Formula  System  Method  Remark  Minimum S-Cu distance [angstrom]  Sulfur solute charge by Bader partitioning [e]  Voronoi volume of the S solute [Å3]
interstitial S at the asymmetric 52.2° grain boundary (3 -4 0)/(2 -11 10) (Σ75) in fcc Cu  site ranked 1 of 62 from the most stable by a learned potential, 1.04 solute atoms per nm²  r2SCAN meta-GGA  the solute changed the boundary's structure  2.26  -0.80  11.6